Computed values

[HSE06 ΔSCF on r2SCAN+rVV10 geometries] adsorbate-free In2O3(111) in the bixbyite structure, surface In atom (bonded to 5 O, and to Cl of the adsorbate; 0.9 Å below the adsorbate-free surface's top heavy atom) beside intact adsorbed HfCl4, at a coverage of 0.56/nm² (remark: its lab check passed, but had no case like this; partly dissociated, with a bond stretched by over 18%; its calibration, in a metal, may not carry over; at best metastable, as a reacted form is lower): EB(In 3d5/2) (adsorbate-free surface E_vac = 0, calibrated to one experimental line) = 449.59 eV
[ωB97X-D3(BJ)] gaseous LaCl3(thf)⁺, doublet, cation of: trichloro(tetrahydrofuran)lanthanum: zero-point vibrational energy = 3.332 eV
[r2SCAN] amorphous oxide of Ga and Zn in the atomic ratio 1:1, O atom (bonded to 1 Ga and 2 Zn; to 2 Ga and 2 Zn without the defect; 2.97 Å from the defect) at an O vacancy (charge 0; the missing O was bonded to 2 Ga and 1 Zn; nearest metals Zn at 1.5 Å, Ga at 1.6 Å, Ga at 2.5 Å, Zn at 3.0 Å and Ga at 3.3 Å) (remark: not checked against measurements; a learned potential made the glass; with the core hole its sign may differ): initial-state O 1s core-level binding energy shift relative to the O average in the defect-free film = -0.16 eV, initial-state O 1s core-level binding energy shift relative to the same atom in the defect-free structure = -0.13 eV
[HSE06] Hf adatom defect on a suspended 1T-HfS2 monolayer (remark: such values missed their lab check): trap level Et − Ev (1-/0) = 1.92 eV, trap depth Ec − Et (1-/0) = 0.26 eV, (0/-1) transition level referenced to vacuum = -5.14 eV, trap level Et − Ev (2-/1-) = 2.31 eV, trap depth Ec − Et (2-/1-) = -0.13 eV, (-1/-2) transition level referenced to vacuum = -4.74 eV
[G0W0@ωB97X-D3(BJ)//ωB97X-D3(BJ)] gaseous Sb(NCO)3, name: tris(isocyanato)antimony (remark: not checked against measurements): binding energy of the occupied level numbered 8 from the HOMO, degenerate sets counted once = 17.1 eV, binding energy of the occupied level numbered 9 from the HOMO, degenerate sets counted once = 17.7 eV, binding energy of the occupied level numbered 10 from the HOMO, degenerate sets counted once = 18.2 eV, binding energy of the occupied level numbered 11 from the HOMO, degenerate sets counted once = 21.4 eV, binding energy of the occupied level numbered 12 from the HOMO, degenerate sets counted once = 29.1 eV, binding energy of the occupied level numbered 13 from the HOMO, degenerate sets counted once = 34.3 eV
[optB86b-vdW] single-layer HfSe2 stacked on polar single-layer In2Te3 with the α-In2Se3 structure, 2×2 on √3×√3 R30°, polar layer lattice-matched by strain and polarized away from HfSe2, contact on its octahedral side (remark: not checked against measurements; sensitive to the choice of valence shells): interlayer BE = 17.60 meV/Å^2, interlayer distance between facing atomic planes = 3.390 Å
[PBEsol on r2SCAN geometries] vanadium(III) nitride in P-6m2, vacancy-mediated cadmium diffusion, occupying the V lattice site, associated with a missing V atom (remark: not checked against measurements; a structure wasn't relaxed in its final electronic state): Eb(solute–vacancy), with Eb > 0 for attraction = 0.63 eV
[harmonic transition-state theory on optB88-vdW//rev-vdW-DF2] reaction CHC(O)CHCC* + O* → CCCHC(C)O* + OH* on the Rh(100) surface (remark: the same calculation in rev-vdW-DF2 missed its lab check on barriers): common logarithm of the rate constant of the forward reaction in s⁻¹ per site, at 200 °C and unit coverages = 5.1, common logarithm of the rate constant of the forward reaction in s⁻¹ per site, at 300 °C and unit coverages = 6.6, common logarithm of the rate constant of the forward reaction in s⁻¹ per site, at 400 °C and unit coverages = 7.6, 300 °C reverse rate constant per site at unit coverages, log10(k/s⁻¹) = 5.8
[r2SCAN+rVV10] a-Sc2O3, reaction Sc-O + HF → Sc-F + H-O of one molecule with one Sc-O bond, at one 2.18 Å bond chosen for a low-lying TS, where the attacked Sc has 7 O neighbors and the leaving O has 4 Sc, at 98°, 104° and 143° to the bond (remark: a learned potential made the glass; other bonds change too; the molecule falls apart with no barrier; the attacked bond doesn't fully break): ΔE_ZPE for the reaction (starting from the free gas and the empty glass) = 0.09 eV
[r2SCAN on r2SCAN+rVV10 geometries] pristine (-111) facet of m-ZrO2, intact adsorbed HNMe2, at a coverage of 0.75/nm²: vacuum-level shift upon adsorption (vs. the adsorbate-free surface) = -0.61 eV
[r2SCAN ΔSCF on r2SCAN+rVV10 geometries] bare w-ZnO(10-10), O atom (bonded to Mo) of intact adsorbed MoO2Cl2, at a coverage of 0.75/nm² (remark: its lab check passed, but had no case like this; partly dissociated, with a bond stretched by over 18%; at best metastable, as a reacted form is lower): O 1s XPS shift due to initial-state effects, measured from the substrate's own peak = 1.16 eV
[optB88-vdW//rev-vdW-DF2] H2/Si-terminated TaSi2(10-12) with an Cl precoverage of 5.2 nm⁻², cell cross-section 1.53 nm^2 (remark: a rough estimate, and no saddle): penetration barrier through the adlayer, relative to the gas-phase molecule = 0.09 eV